Calculated properties

We ran MACE-MPA-0 (machine-learned potential) on tetragonal GaN [P4₂/mnm] and found that its energy relative to wurtzite is 50.98 meV atom⁻¹.